Simulation summary

We ran r2SCAN on YScRhCu (space group F-43m) and found that its 4d orbital population per Y atom (occupied states) is 2.3, its occupied Y 4d band centre relative to EF is -2.41 eV, its 3d orbital population per Sc atom (occupied states) is 1.7, its occupied Sc 3d band centre relative to EF is -2.08 eV, its 4d orbital population per Rh atom (occupied states) is 8.4 and its occupied Rh 4d band centre relative to EF is -2.58 eV.
We ran r2SCAN+rVV10 shifted to the HSE06 gap on C4H10N12O2 (space group Cc) and found that its E_onset (direct absorption, α = 1/μm) is 4.09 eV, its theoretical E_onset − Eg is 0.15 eV, its E_onset (direct absorption, α = 10/μm) is 4.09 eV, its α_dir(589 nm) is 0.00 per μm and its ideal solar conversion efficiency of a 0.5 micron thick PV cell without phonon-assisted absorption is 0.0 %.
We ran r2SCAN on La3Si4 (space group Cmcm) and found that its average Bader charge of La is 1.33 e and its average Bader charge of Si is -1.00 e.
When Al4Ni15Cr (space group P4/mmm) is calculated with r2SCAN, the mean atomic volume is 10.9 A^3/atom.
When C6H4BrN3O4 (space group P2_1/c) is calculated with r2SCAN+rVV10, the 2p orbital population per C atom (occupied states) is 2.5, the occupied C 2p band centre relative to the VBM is -5.31 eV, the 1s orbital population per H atom (occupied states) is 0.5, the occupied H 1s band centre relative to the VBM is -6.87 eV, the 2p orbital population per O atom (occupied states) is 4.4 and the occupied O 2p band centre relative to the VBM is -3.67 eV.
We ran r2SCAN on ZnPdMg (space group Imma) and found that its L* is 86, its redness (a*) is -2, its b* value is 9 and its CIE 1976 a,b chroma is 10.
We ran HSE06 on C6H11Cl13N2Zn6 (space group C2) and found that its theoretical band gap Eg is 5.22 eV.
When La3Rh9P2 (space group P-3m1) is calculated with r2SCAN, the elastic stiffness constant C11 is 208 GPa, the elastic stiffness constant C12 is 142 GPa, the elastic stiffness constant C13 is 140 GPa, the elastic stiffness constant C33 is 198 GPa, the elastic stiffness constant C44 is 54.8 GPa and the elastic stiffness constant C14 is -17.5 GPa.
When IrGe2 (space group C2/m) is calculated with r2SCAN, the absorption cross section per unit volume of a small sphere in water from 400 to 700 nm is 8.7 μm²/μm³ and the absorption cross section per unit volume of a small sphere in water from 700 to 1350 nm is 5.0 μm²/μm³.
When Sb2O5 (space group Cmmm) is calculated with r2SCAN, the G is 85.1 GPa, the Young's modulus E is 222 GPa, the Poisson coefficient is 0.31, the theoretical density is 5.67 g/cc, the bulk modulus is 188 GPa and the A^U is 3.9. Experiment gives Sb2O5 (C2/c) a density of 6.7 g/cm³.
We ran r2SCAN on BiTeO4 (space group C2/c) and found that its mean Bader basin volume V_Bader of Bi is 20.2 Å3, its mean Bader basin volume V_Bader of Te is 11.1 Å3 and its mean Bader basin volume V_Bader of O is 13.9 Å3.
We ran r2SCAN on GaZn4Cu3La2 (space group P-4m2) and found that its principal EFG component Vzz at the La site is 4.20 ×10²¹ V/m², its asymmetry parameter η of the La EFG tensor is 0.68, its magnitude of e²qQ/h at the La site is 20.9 MHz, its highest zero-field quadrupole resonance frequency of the La nuclei is 4.26 MHz, its principal EFG component Vzz at the Ga site is -5.66 ×10²¹ V/m² and its asymmetry parameter η of the Ga EFG tensor is 0.00.
When Al3Gd (space group R-3m) is calculated with r2SCAN, the mean atomic volume is 19.6 A^3/atom.
When C32H36Al2Cl2CrN2S2 (space group P-1) is calculated with r2SCAN+rVV10, the valence-band effective DOS at 300 K is 4e+20 cm⁻³, the ΔE to next VB (same spin) is 0.10 eV and the energy distance to the opposite-spin VBM is 0.02 eV.
When garnet-type Sc2Sr3Ge3O12 is calculated with r2SCAN, the formation energy is -2.90 eV atom⁻¹.
When GaY4SbN (space group Cmcm) is calculated with r2SCAN, the magnitude of e²qQ/h at the Sb site is 96.5 MHz, the highest zero-field quadrupole resonance frequency of the Sb nuclei is 28.5 MHz, the principal EFG component Vzz at the N site is 3.75 ×10²¹ V/m², the asymmetry parameter η of the N EFG tensor is 0.00, the magnitude of e²qQ/h at the N site is 1.86 MHz and the highest zero-field quadrupole resonance frequency of the N nuclei is 1.39 MHz.
We ran r2SCAN+rVV10 on BiYbCa2Na3Sb2 (space group Amm2) and found that its Na–Bi nearest-neighbor distance is 3.05 Å, its Na–Sb nearest-neighbor distance is 3.06 Å, its Yb–Bi nearest-neighbor distance is 3.31 Å and its Ca–Sb nearest-neighbor distance is 3.36 Å.
We ran r2SCAN+rVV10 on CuAgGe2Te4 (space group Fmm2) and found that its 4p orbital population per Ge atom (occupied states) is 2.4, its 5s orbital population per Te atom (occupied states) is 1.8, its occupied Te 5s band centre relative to EF is -11.67 eV, its 5p orbital population per Te atom (occupied states) is 4.3 and its occupied Te 5p band centre relative to EF is -3.21 eV.
We ran r2SCAN on Sn4Zn2Ca3 (space group C2/m) and found that its bulk resistivity times mean free path along the axis where the product is largest is 79.0 ×10⁻¹⁶ Ω m².
We ran r2SCAN+U on CoFrPO4 (space group Pna2_1) and found that its principal EFG component Vzz at the P site is 0.39 ×10²¹ V/m² and its asymmetry parameter η of the P EFG tensor is 0.35.
When Zn3CuBa2 (space group Fmmm) is calculated with r2SCAN, the unscreened free-electron (Drude) plasma energy is 4.23 eV, the lowest principal unscreened plasma frequency is 3.88 eV, the lowest plasmon energy ħω_pl is 7.59 eV, the plasmonic quality factor −ε1/ε2 at 633 nm is 1.3, the solar energy absorption of an opaque layer is 30 % and the fraction of daylight transmitted by a 10-nm-thick film is 46 %.
We ran r2SCAN on Ga3V (space group I4/mmm) and found that its N_3d(EF) of V in states/(eV·V atom) is 0.67, its N_4s(EF) of Ga in states/(eV·Ga atom) is 0.001 and its N_4p(EF) of Ga in states/(eV·Ga atom) is 0.018.
When RhPtCuIn (space group F-43m) is calculated with r2SCAN, the elastic stiffness constant C11 is 224 GPa, the elastic stiffness constant C12 is 171 GPa and the elastic stiffness constant C44 is 94.4 GPa.
When SrMnB2O5 (space group Pbca) is calculated with r2SCAN+U, the electron effective mass mn* (density of states) is 0.52 m_e, the effective density of states for electrons at T = 300 K is 9.3e+18 cm⁻³, the energy separation to the next conduction band of the same spin is 0.51 eV, the hole mass is 7.4 m_e, the hole DOS mass mdh is 9.8 m_e and the valence-band effective DOS at 300 K is 7.7e+20 cm⁻³.